At the hybrid DFT (HSE06) level, neutral Li in an interstitial position (Li_i) in Cd3STe2 [Imm2, No. 44] (relative to the pure elements, supercell of 30 atoms) (remark: doubtful: it includes the strain energy of another functional's geometry) shows a formation energy of 0.09 eV.
According to SevenNet-l3i5 (machine-learned potential), neutral interstitial Se (Se_i) in Rb2SeF4Br2 [I4/mmm, No. 139] (relative to the pure elements, supercell of 36 atoms) has a formation energy of 0.77 eV.
According to SevenNet-l3i5 (machine-learned potential), neutral antisite C on the Si sublattice (CSi) in Sc2Mn2CSi2 [I4/mmm, No. 139] (relative to the pure elements, supercell of 35 atoms) has a formation energy of 1.86 eV.
At the DFT (r2SCAN) level, a neutral Sb vacancy (VSb) (site 1 of 4) in GaAl3Sb4 [P3m1, No. 156] (relative to the pure elements, supercell of 32 atoms) shows a formation energy of 3.70 eV.
At the HSE06+D3(BJ) level, a neutral S vacancy (site 4 of 4) in Zr2TiS4Se2 [Cm] (36-atom cell, from the pure elements) (remark: doubtful: it includes the strain energy of another functional's geometry) shows a formation energy of 3.42 eV.
At the BEEF-vdW level, a neutral Ni vacancy (site 3 of 3) in PdNi3Se6 [R3] (30-atom cell, from the pure elements) (remark: doubtful: it includes the strain energy of another functional's geometry) shows a formation energy of 0.94 eV.
According to r²SCAN+rVV10, a neutral Cu vacancy (VCu) (site 2 of 2) in NiCu2Si [I-4m2, No. 119] (relative to the pure elements, supercell of 32 atoms) has a formation energy of 0.68 eV.
According to PET-OMat-S (machine-learned potential), a neutral Zn vacancy (VZn) (site 3 of 3) in CaAg2Zn9 [C2/m, No. 12] (relative to the pure elements, supercell of 36 atoms) (remark: doubtful: a label or description may not fit the structure that was computed) has a formation energy of -0.01 eV.
At the DFT (PBEsol) level, a neutral Ca vacancy (VCa) (site 1 of 2) in CaZnGe [P-6m2, No. 187] (relative to the pure elements, supercell of 36 atoms) shows a formation energy of 3.07 eV.
According to DFT (r2SCAN), neutral antisite Ag on the Al sublattice (AgAl) in Co2NiAgAl4 [Cmmm, No. 65] (relative to the pure elements, supercell of 32 atoms) has a formation energy of 1.57 eV.
At the hybrid DFT (HSE06) level, neutral antisite Hg on the Te sublattice (HgTe) (next to 3 Cd and 1 Hg) in CdHgSeTe [P3m1, No. 156] (relative to the pure elements, supercell of 32 atoms) (remark: doubtful: it includes the strain energy of another functional's geometry) shows a formation energy of 2.38 eV.
According to AM05, neutral antisite S on the Te sublattice (STe) in Ge2TeS2 [Cc, No. 9] (relative to the pure elements, supercell of 30 atoms) (remark: doubtful: it includes the strain energy of another functional's geometry) has a formation energy of -0.38 eV.